Simulation summary

With HSE06 on r2SCAN geometries, we obtain for an O atom (bonded to 1 In, 1 Ga and 1 Zn; to 1 In, 1 Ga and 2 Zn without the defect; 1.92 Å from the defect) at interstitial H (charge -1; as a hydroxyl; nearest metals Ga at 2.4 Å, In at 2.5 Å, In at 2.7 Å, In at 2.9 Å and In at 3.1 Å) in am-InGaZnO4 (remark: such values missed their lab check; a learned potential made the glass; metals trap two of the electrons, and in HSE06 such forms are almost never as stable as charge +1; includes a lasting rearrangement of the glass) a C_Q(¹⁷O) of 4.69 MHz.